Task: estimate the r2SCAN+rVV10 result for layered hexagonal (held flat) GaN with Sc on 50% of the cation sites, with the dopants filling adjacent basal planes in turn (stress-free, Ga24Sc24N48 cell).
Answer: volume per cation site 24.20 Å³ and c/a ratio 1.219

Task: estimate the r2SCAN+rVV10 result for orthorhombic HfO₂ (Pbcn, nonpolar) doped with 3.12 cation% Ta and 1.56 anion% N (σ = 0, single SQS configuration, Hf₃₁TaO₆₃N).
Answer: volume per cation site 36.37 Å³

Task: estimate the r2SCAN+rVV10 result for GaN, layered hexagonal, buckling suppressed by constraint, Yb dopant on 16.7% of cation sites (σ = 0, single SQS configuration, Ga₄₀Yb₈N₄₈).
Answer: volume per cation site 23.64 Å³ and c/a ratio 1.377

Q: What does r2SCAN+rVV10 give for Ti-doped polar orthorhombic Hf₀.₅Zr₀.₅O₂ (Pca2₁) with Ti on 6.25% of cation sites ((111) film, εxx = εyy = +3%, single SQS cell (Hf₁₅Zr₁₅Ti₂O₆₄), lowest unconstrained switching pathway found, 32 f.u. switched)?
A: The volume per cation site (at the transition state) is 34.07 Å³ and the calculated band gap (at the transition state) is 3.63 eV.

Q: What does r2SCAN+rVV10 give for tetragonal (P42/nmc) Hf0.5Zr0.5O2 with C on 6.25% of the cation sites (stress-free, one quasi-random Hf15Zr15C2O64 cell) (remark: the tetragonal cell is distorted, and is tetragonal only on average)?
A: The volume per cation site is 33.47 Å³.

Task: estimate the r2SCAN+rVV10 result for polar orthorhombic (Pca21) Hf0.5Zr0.5O2 with In on 6.25% of the cation sites and Ta on 6.25% of the cation sites (stress-free, one quasi-random Hf14Zr14In2Ta2O64 cell, uniform polarization reversal with oxygen crossing the cation planes, through Pbcm).
Answer: volume per cation site (at the transition state) 32.65 Å³ and calculated band gap (at the transition state) 4.25 eV

Q: What does r2SCAN+rVV10 give for wurtzite AlN with Gd on 16.7% of the cation sites ((0001) film at -1% biaxial strain, one quasi-random Al40Gd8N48 cell, uniform polarization reversal through the layered hexagonal structure) (remark: 4f levels left out)?
A: The volume per cation site (at the transition state) is 21.54 Å³, the c/a ratio (at the transition state) is 1.525 and the calculated band gap (at the transition state) is 2.70 eV.

Q: What does r2SCAN+rVV10 give for polar orthorhombic (Pca21) ZrO2 with Gd on 12.5% of the cation sites, Si on 6.25% of the cation sites and compensating vacancies on 3.12% of the O sites (stress-free, one quasi-random Zr26Gd4Si2O62 cell, uniform polarization reversal with oxygen crossing the cation planes, through Pbcm) (remark: the polar phase is strongly distorted; 4f levels left out)?
A: The volume per cation site (at the transition state) is 34.03 Å³ and the calculated band gap (at the transition state) is 3.85 eV.

Q: What does r2SCAN+rVV10 give for wurtzite AlN with Zn on 16.7% of the cation sites and Hf on 16.7% of the cation sites ((0001) film at +3% biaxial strain, one quasi-random Al32Zn8Hf8N48 cell)?
A: The volume per cation site is 23.24 Å³, the c/a ratio is 1.480, the mean internal parameter u is 0.4009 and the mean in-plane stress (positive if tensile) is 9.3 GPa.

Task: estimate the r2SCAN+rVV10 result for wurtzite-type AlN with zinc substituted on 8.33% and silicon on 8.33% of the cation sites ((0001) film, εxx = εyy = -3%, single SQS cell (Al₄₀Zn₄Si₄N₄₈), lowest unconstrained switching pathway found, 48 f.u. switched).
Answer: volume per cation site (at the transition state) 20.29 Å³, c/a ratio (at the transition state) 1.723 and calculated band gap (at the transition state) 3.71 eV

Q: What does r2SCAN+rVV10 give for wurtzite GaN with Sc on 45.8% of the cation sites (stress-free, one quasi-random Ga26Sc22N48 cell, uniform polarization reversal through the layered hexagonal structure)?
A: The volume per cation site (at the transition state) is 23.98 Å³, the c/a ratio (at the transition state) is 1.286 and the calculated band gap (at the transition state) is 1.97 eV.

Q: What does r2SCAN+rVV10 give for layered hexagonal (held flat) AlN with Mg on 25% of the cation sites and Ta on 12.5% of the cation sites (stress-free, one quasi-random Al30Mg12Ta6N48 cell)?
A: The volume per cation site is 21.19 Å³ and the c/a ratio is 1.241.

Task: estimate the r2SCAN+rVV10 result for Ti-doped polar orthorhombic HfO₂ (Pca2₁) with Ti on 3.12% of cation sites (σ = 0, single SQS configuration, Hf₃₁TiO₆₄).
Answer: volume per cation site 32.96 Å³ and mean polar displacement of the anions from their fluorite sites 0.286 Å

Q: What does r2SCAN+rVV10 give for polar orthorhombic Hf₀.₅Zr₀.₅O₂ whose cation sites are 6.25% Al and 6.25% Gd, with 3.12% of the O sites vacant to compensate (σ = 0, single SQS configuration, Hf₁₄Zr₁₄Al₂Gd₂O₆₂)?
A: The volume per cation site is 33.54 Å³ and the mean polar displacement of the anions from their fluorite sites is 0.230 Å.

Task: estimate the r2SCAN+rVV10 result for wurtzite-type GaN with magnesium substituted on 4.17% and niobium on 2.08% of the cation sites (zero stress, one Ga₄₅Mg₂NbN₄₈ SQS supercell, best unconstrained minimum-energy path found for switching 48 f.u.).
Answer: volume per cation site (at the transition state) 23.36 Å³, c/a ratio (at the transition state) 1.634 and calculated band gap (at the transition state) 2.20 eV

Q: What does r2SCAN+rVV10 give for Ce-doped polar orthorhombic HfO₂ (Pca2₁) with Ce on 6.25% of cation sites (uniform cation-plane-crossing switching path through Pbcm (oxygen crosses), (111) film, ε_biax = +1%, one quasirandom Hf₃₀Ce₂O₆₄ cell)?
A: The volume per cation site (at the transition state) is 33.39 Å³ and the calculated band gap (at the transition state) is 2.32 eV.

Task: estimate the r2SCAN+rVV10 result for Sc-substituted wurtzite GaN (41.7% cation-site substitution) (Ga₂₈Sc₂₀N₄₈ SQS (one configuration), (0001) film strained biaxially by 0%, homogeneous +P to -P or reverse switching through the layered hexagonal structure).
Answer: volume per cation site (at the transition state) 22.97 Å³, c/a ratio (at the transition state) 1.433 and calculated band gap (at the transition state) 2.21 eV

Q: What does r2SCAN+rVV10 give for polar orthorhombic (Pca21) Hf0.5Zr0.5O2 ((111) film at -3% biaxial strain, one quasi-random Hf16Zr16O64 cell)?
A: The volume per cation site is 32.33 Å³, the mean polar displacement of the anions from their fluorite sites is 0.305 Å and the mean in-plane stress (positive if tensile) is -13.9 GPa.

Task: estimate the r2SCAN+rVV10 result for polar orthorhombic (Pca21) Hf0.5Zr0.5O2 with La on 6.25% of the cation sites and compensating vacancies on 1.56% of the O sites ((111) film at 0% biaxial strain, one quasi-random Hf15Zr15La2O63 cell, uniform polarization reversal with oxygen crossing the cation planes, through Pbcm).
Answer: volume per cation site (at the transition state) 33.66 Å³ and calculated band gap (at the transition state) 4.03 eV

Q: What does r2SCAN+rVV10 give for polar orthorhombic (Pca21) ZrO₂ with Gd on 6.25% of the cation sites and compensating vacancies on 1.56% of the O sites (εxx = εyy = -2% referred to the polar phase's (001) plane, this phase's own lowest-energy orientation, one SQS realization, Zr₃₀Gd₂O₆₃)?
A: The volume per cation site is 34.21 Å³ and the mean in-plane stress (positive if tensile) is -1.9 GPa.

Task: estimate the r2SCAN+rVV10 result for antipolar orthorhombic Pbca HfO₂ with an aluminum cation fraction of 6.25% and a compensating oxygen-vacancy concentration of 1.56% of O sites (εxx = εyy = -3% referred to the polar phase's (001) plane, this phase's own lowest-energy orientation, one SQS realization, Hf₃₀Al₂O₆₃).
Answer: volume per cation site 32.12 Å³ and mean in-plane stress (positive if tensile) -3.3 GPa

Q: What does r2SCAN+rVV10 give for t-Hf₀.₅Zr₀.₅O₂:Ba (P42/nmc) with 3.12% Ba on the cation sublattice and 1.56% charge-compensating V_O on the O sublattice (εxx = εyy = -2% referred to the polar phase's (111) plane, this phase's own lowest-energy orientation, one SQS realization, Zr₁₆Hf₁₅BaO₆₃) (remark: the tetragonal cell is distorted, and is tetragonal only on average)?
A: The volume per cation site is 33.79 Å³ and the mean in-plane stress (positive if tensile) is -2.3 GPa.

Q: What does r2SCAN+rVV10 give for wurtzite-type GaN with calcium substituted on 8.33% and hafnium on 8.33% of the cation sites ((0001) layer biaxially strained by -2%, one Ga₄₀Ca₄Hf₄N₄₈ quasirandom cell, no configurational averaging)?
A: The volume per cation site is 23.46 Å³, the c/a ratio is 1.658, the mean internal parameter u is 0.3752 and the mean in-plane stress (positive if tensile) is -7.5 GPa.

Task: estimate the r2SCAN+rVV10 result for polar orthorhombic (Pca21) ZrO₂ with Ga on 6.25% of the cation sites and compensating vacancies on 1.56% of the O sites (0 GPa, one Zr₃₀Ga₂O₆₃ quasirandom supercell, spatially uniform +P to −P switching, cross-plane oxygen motion through Pbcm).
Answer: volume per cation site (at the transition state) 32.87 Å³ and calculated band gap (at the transition state) 3.82 eV

Q: What does r2SCAN+rVV10 give for monoclinic Hf₀.₅Zr₀.₅O₂, space group P21/c, with Al on 6.25% and Ta on 6.25% of cation sites (εxx = εyy = -2% referred to the polar phase's (001) plane, this phase's own lowest-energy orientation, one SQS realization, Hf₁₄Zr₁₄Al₂Ta₂O₆₄)?
A: The volume per cation site is 33.26 Å³ and the mean in-plane stress (positive if tensile) is -7.6 GPa.

Task: estimate the r2SCAN+rVV10 result for zinc blende GaN co-doped with 25% Zn and 25% Si on the cation sites (σ = 0, single SQS configuration, Ga₂₄Zn₁₂Si₁₂N₄₈).
Answer: volume per cation site 21.64 Å³

Task: estimate the r2SCAN+rVV10 result for wurtzite-type AlN with calcium substituted on 16.7% and titanium on 16.7% of the cation sites ((0001) layer biaxially strained by -2%, one Al₃₂Ca₈Ti₈N₄₈ quasirandom cell, no configurational averaging).
Answer: volume per cation site 22.80 Å³, c/a ratio 1.630, mean internal parameter u 0.3799 and mean in-plane stress (positive if tensile) -6.7 GPa

Q: What does r2SCAN+rVV10 give for t-ZrO₂:Ca (P42/nmc) with 3.12% Ca on the cation sublattice and 1.56% charge-compensating V_O on the O sublattice (εxx = εyy = 0% referred to the polar phase's (001) plane, this phase's own lowest-energy orientation, one SQS realization, Zr₃₁CaO₆₃)?
A: The volume per cation site is 33.95 Å³ and the mean in-plane stress (positive if tensile) is 1.4 GPa.

Q: What does r2SCAN+rVV10 give for polar orthorhombic (Pca21) ZrO₂ with Sr on 3.12% of the cation sites and compensating vacancies on 1.56% of the O sites ((001) film, εxx = εyy = +2%, single SQS cell (Zr₃₁SrO₆₃), lowest unconstrained switching pathway found, 32 f.u. switched)?
A: The volume per cation site (at the transition state) is 35.33 Å³ and the calculated band gap (at the transition state) is 3.95 eV.

Task: estimate the r2SCAN+rVV10 result for the P21/c monoclinic phase of Hf₀.₅Zr₀.₅O₂ with Mg dopants at 3.12% of cation sites and charge-neutralizing O vacancies at 1.56% of sites (εxx = εyy = 0% referred to the polar phase's (111) plane, this phase's own lowest-energy orientation, one SQS realization, Zr₁₆Hf₁₅MgO₆₃) (remark: the monoclinic phase is strongly distorted).
Answer: volume per cation site 35.16 Å³ and mean in-plane stress (positive if tensile) 3.3 GPa

Q: What does r2SCAN+rVV10 give for Ce-doped polar orthorhombic Hf₀.₅Zr₀.₅O₂ (Pca2₁) with Ce on 25% of cation sites (σ = 0, single SQS configuration, Hf₁₂Zr₁₂Ce₈O₆₄)?
A: The volume per cation site is 35.49 Å³ and the mean polar displacement of the anions from their fluorite sites is 0.228 Å.

Task: estimate the r2SCAN+rVV10 result for Gd-substituted wurtzite AlN (25% cation-site substitution) (σ = 0, single SQS configuration, Al₃₆Gd₁₂N₄₈).
Answer: volume per cation site 24.17 Å³, c/a ratio 1.572 and mean internal parameter u 0.3877